Simulation summary

Crystal	Symmetry	Functional	Bulk modulus B [GPa]
AgCuAl	Imma	PET-OMAD-S (machine-learned potential)	111